First-principles data

Task: estimate the RPBE on r2SCAN geometries result for Ga impurity in AlSc (space group Pm-3m, #221) (rich limits set by the pure elements or spontaneous vacancies, ignoring other compounds) (remark: the same calculation in r2SCAN missed its lab check; this route is in doubt).
Answer: equilibrium activation energy Q for diffusion via Sc vacancies in the Sc-rich limit, measured from its lowest-energy site 3.95 eV, Sc-rich equilibrium activation enthalpy of diffusion via V_Al, with its most stable site as the zero of energy 2.72 eV, Al-rich equilibrium activation enthalpy of diffusion via V_Sc, with its most stable site as the zero of energy 1.35 eV and equilibrium activation energy Q for diffusion via Al vacancies in the Al-rich limit, measured from its lowest-energy site 3.58 eV